DFT results

HSE06 gives monoclinic BaCa7Mn15BeP16 [Cm] a calculated band-gap energy of 1.09 eV. r2SCAN predicts that the (100) face of orthorhombic La2FeB10 [Pbam] has an E_surf of 2.55 J m-2. r2SCAN gives the (103) face of tetragonal Ni13Pt11 [I4/mmm] a ΔE_ads of undissociated H2O at the r²SCAN level of -0.57 eV. HSE06 predicts that rhombohedral In4TiSe2S6 [R3m] has a calculated minimum direct energy gap of 1.85 eV. HSE06 predicts that monoclinic Sr3SnSeS3 [Cm] has a calculated band-gap energy of 1.28 eV. HSE06 predicts that monoclinic Ta3Ni5Sb5 [C2] has a calculated minimum direct energy gap of 1.07 eV. r2SCAN gives CaF2-type platinum dialuminide a modulus of elasticity in shear of 44.3 GPa and a Young's modulus of 121 GPa. r2SCAN gives orthorhombic Zr5Ge3 [Pnma] a bulk modulus K of 126 GPa. PBEsol predicts that orthorhombic BaCe4O6 [Cmcm] (remark: the magnetic order is undecided) has a net spin moment of 0.00 μ_B/atom. optB86b-vdW predicts that 2H-tungsten sulfoselenide [P63mc] has a density ρ of 8.48 g cm⁻³ and an E_hull (compound itself excluded from the hull) of 6 meV/atom. HSE06 predicts that cubic tin tungstate [P213] has a calculated band-gap energy of 4.72 eV. Experimentally, it has an optical gap of 2.91 eV (β, powder, microcubes). r2SCAN predicts that rhombohedral YScC [R3] (remark: the magnetic order is undecided) has a net spin moment of 0.16 μ_B/atom.